* C6H8Cl4N4Pt (C2/c): r2SCAN+rVV10 average Bader charge of Pt 1.23 e, average Bader charge of C 0.64 e, average Bader charge of N -1.29 e, average Bader charge of H 0.25 e, average Bader charge of Cl -0.47 e
* WFeCa2O6 (P1): r2SCAN+U hull distance 26 meV per atom, volumetric mass density 5.75 g cm⁻³
* PtAg5Zn6 (Immm): r2SCAN meta-GGA reflectance dip wavelength 470 nm, R_min at the reflectivity dip 43 %
* V2OF5 (P1): r2SCAN+U shortest V–O distance 1.64 Å, shortest V–F distance 1.91 Å
* CsP15 (P-1): HSE06 hybrid DFT theoretical electronic band gap 2.01 eV
* Mn2CaCsBr8 (P-3): r2SCAN+U+rVV10 Ca 3d partial density of states at the Fermi level per eV per Ca atom 0.065, Mn 3d partial density of states at the Fermi level per eV per Mn atom 0.68, Br 4p partial density of states at the Fermi level per eV per Br atom 0.98
* BiRhBa2N (P4/mmm): r2SCAN+rVV10 plasma energy 4.12 eV, r.m.s. Fermi speed 6.76 ×10⁵ m/s, λ × ρ0 20.7 ×10⁻¹⁶ Ω m², min. plasma freq. 1.82 eV, largest principal plasma frequency 6.66 eV, ρλ along the most favorable axis 8.36 ×10⁻¹⁶ Ω m²
* Pd5CuAl4 (P4/mmm): r2SCAN meta-GGA volume per atom 14.0 A^3/atom
* Mg4In5Sn (P4/mmm): r2SCAN meta-GGA unscreened free-carrier plasma energy ħω_p 7.78 eV, minimum unscreened plasma energy over polarizations 6.90 eV, lowest plasmon energy 11.66 eV, Q_LSP (−ε′/ε″) at 633 nm 2.4, solar absorptance at zero transmittance 13 %, fraction of daylight transmitted by a 10-nm-thick film 16 %
* Al3InPt4Sr2 (P-4m2): r2SCAN meta-GGA plasma energy 4.96 eV, r.m.s. Fermi speed 6.57 ×10⁵ m/s, λ × ρ0 13.7 ×10⁻¹⁶ Ω m², min. plasma freq. 3.57 eV, largest principal plasma frequency 5.52 eV, ρλ along the most favorable axis 10.8 ×10⁻¹⁶ Ω m²
* Cs3PdO2 (Pnnm): HSE06 hybrid DFT theoretical electronic band gap 1.69 eV
* BiFeIn2O6 (R3): HSE06 hybrid DFT theoretical minimum vertical gap between the valence and conduction bands 2.97 eV, theoretical SOC-corrected band gap 2.79 eV
* Sr2AgPtO6 (P21/c): r2SCAN meta-GGA mean Ag Bader volume 13.9 Å^3, mean Sr Bader volume 15.8 Å^3, mean Pt Bader volume 11.5 Å^3, mean O Bader volume 12.8 Å^3
* Ti6CBi (R-3m): r2SCAN meta-GGA Ti 3d partial density of states at the Fermi level per eV per Ti atom 0.58, C 2p partial density of states at the Fermi level per eV per C atom 0.038, Bi 6s partial density of states at the Fermi level per eV per Bi atom 0.012, Bi 6p partial density of states at the Fermi level per eV per Bi atom 0.048
* IrNb6Ta (Cmmm): r2SCAN meta-GGA L* value 84, CIELAB a* (+ red, − green) -1, CIELAB b* 6, CIELAB chroma C* 6
* Zr2BrCl3 (P-6m2): HSE06 hybrid DFT theoretical minimum vertical gap between the valence and conduction bands 1.92 eV, theoretical SOC-corrected band gap 0.98 eV